Simulation summary

At the AM05 level, the (001) surface of ZnTa2O6 in P42/mnm (13.7 Å film) shows an ionization energy of 7.0 eV. At the rev-vdW-DF2 level, the (010) surface of IrAsTe in Pca21 (18.5 Å film) shows an ionization energy of 5.1 eV. At the PBEsol level, the (11-20) surface of VZr2C in No. 194 (8.0 Å film) (remark: doubtful: the cells may differ in a second way, such as a distortion that only some of them made, so their differences needn't come from the stated change) shows a largest spin moment on one atom of 0.000 μB. According to r2SCAN, the (1 1 0) surface of RuV2Ta in No. 216 (4.3 Å film) has a work function of 4.5 eV. At the rSCAN level, VTaNb3N5 in No. 8 (remark: doubtful: it includes the strain energy of another functional's geometry) shows a formation energy of -1.3 eV per atom. At the PBEsol level, a neutral Bi-on-Sb antisite in Ge2BiSbSe5 in Cm (36-atom cell) shows a calculated gap between filled and empty levels of 0.061 eV. At the LDA level, Sb_Sn in Sn4Pt4Ba3 in No. 217 (25% Sb) shows a density of states within about 0.4 eV of the Fermi level of 0.537 states/eV per atom. According to r2SCAN, ZnMgSr in No. 187 has a lowest optical phonon at the zone centre (negative if imaginary) of 88.29 cm⁻¹. According to HSE06, Sr_Ca (4-fold site) in PdCa4N2 in No. 63 (1 in 16) has a lattice constant a of 3.720 Å, a lattice constant b of 12.21 Å, a lattice constant c of 12.34 Å, a mean distance from the doped site to its 4 nearest neighbours of 2.704 Å and a change in volume per atom of 1.390 %. At the vdW-DF-cx level, the (1 0 0) surface of AlMo in No. 129 (9.6 Å film) shows a density of states within about 0.2 eV of the Fermi level of 0.793 states/eV per atom. According to PBEsol, Ga_Si (site 5 of 5) in triclinic CaSi2O5 (1 in 8) has a substitution energy of 5.0 eV. According to r2SCAN, Bi6In8Mg in No. 148 has a density of states within about 0.4 eV of the Fermi level of 0.381 states/eV per atom. According to rev-vdW-DF2, Au substituting for Pd in CaMgPd2Si2 in P-3m1 (1 in 18) (remark: doubtful: it includes the strain energy of another functional's geometry) has a substitution energy of 0.3 eV. According to HSE06, the (1 1 0) surface of Cu2AgLa8 in No. 12 (5.0 Å film) has a work function of 2.6 eV. According to r2SCAN, V_Ta (q = 0) (8-fold site) in Al2RhRu2Ta in No. 99 (48-atom cell, from the pure elements) (remark: doubtful) has a formation energy of 4.0 eV. At the r2SCAN level, the (1 0 0) surface of AlB2P2As in No. 119 (6.9 Å film) shows a mean distance to the nearest neighbour of 2.048 Å, a distance between the film's outermost nuclei of 5.642 Å and a shortest distance between two atoms of 1.905 Å.